Calculated properties

compound; space group; measured; method; result
Mg2CrRuO6; R3; -; r²SCAN+U; "mass density 4.82 g/cm^3; energy relative to the most stable decomposition products 12 meV atom⁻¹"
C3Bi; R-3m, rhombohedral; -; r²SCAN+rVV10; "mass density 5.81 g/cm^3; energy relative to the most stable decomposition products 42 meV atom⁻¹; cohesive energy of the solid 6.38 eV per atom; density of states at the Fermi level 0.01 per eV per atom"
GdCuF6; I4/m, tetragonal; -; r2SCAN; "mass density 4.27 g/cm^3; cohesive energy of the solid 4.60 eV per atom"
LiCuSc2Se4; R3m, rhombohedral; -; r2SCAN; "mass density 4.75 g/cm^3; energy relative to the most stable decomposition products 13 meV atom⁻¹; cohesive energy of the solid 4.50 eV per atom"
titanite (CaTiSiO5); C2/c, monoclinic; density 3.5 g/cm³ (titanite); r²SCAN+U; "mass density 3.53 g/cm^3; energy relative to the most stable decomposition products -29 meV atom⁻¹"
MgV3O6; P1, triclinic; -; r²SCAN+U; mass density 4.53 g/cm^3
LuThAu; Pnma, orthorhombic; -; r2SCAN; "mass density 12.64 g/cm^3; energy relative to the most stable decomposition products 84 meV atom⁻¹; cohesive energy of the solid 5.10 eV per atom; density of states at the Fermi level 1.02 per eV per atom"
LaNiP; I4_1md, tetragonal; -; PBE; "mass density 6.59 g/cm^3; energy relative to the most stable decomposition products 8 meV atom⁻¹; cohesive energy of the solid 5.34 eV per atom; density of states at the Fermi level 0.57 per eV per atom"
SrPt2Ge2; I4/mmm, tetragonal; -; r2SCAN; "mass density 10.31 g/cm^3; energy relative to the most stable decomposition products 68 meV atom⁻¹; cohesive energy of the solid 4.97 eV per atom; density of states at the Fermi level 0.49 per eV per atom"
Fe9Co4Si3; R-3m, rhombohedral; -; r2SCAN; "mass density 7.72 g/cm^3; energy relative to the most stable decomposition products 6 meV atom⁻¹; cohesive energy of the solid 4.96 eV per atom; density of states at the Fermi level 0.33 per eV per atom"
BiCuCl4; I4_1/a, tetragonal; -; r2SCAN; "mass density 4.93 g/cm^3; cohesive energy of the solid 2.85 eV per atom"
CsZnNiF6; Imma; -; r2SCAN; "mass density 4.62 g/cm^3; energy relative to the most stable decomposition products 6 meV atom⁻¹; cohesive energy of the solid 3.84 eV per atom"
Mn3Ir3Ge2B; P-62m, hexagonal; -; r2SCAN; "mass density 12.32 g/cm^3; energy relative to the most stable decomposition products 6 meV atom⁻¹; cohesive energy of the solid 5.42 eV per atom; density of states at the Fermi level 0.17 per eV per atom"
NaMoReO6; F-43m, cubic; -; PBE; "mass density 5.90 g/cm^3; energy relative to the most stable decomposition products 26 meV atom⁻¹; cohesive energy of the solid 5.64 eV per atom; density of states at the Fermi level 0.22 per eV per atom"
Eu2AsBr; R-3m, rhombohedral; -; PBE; "mass density 6.23 g/cm^3; energy relative to the most stable decomposition products -23 meV atom⁻¹; cohesive energy of the solid 3.63 eV per atom; density of states at the Fermi level 0.47 per eV per atom"
K3AuS2; Ibam; -; r²SCAN+rVV10; "mass density 3.42 g/cm^3; energy relative to the most stable decomposition products 67 meV atom⁻¹; cohesive energy of the solid 3.17 eV per atom"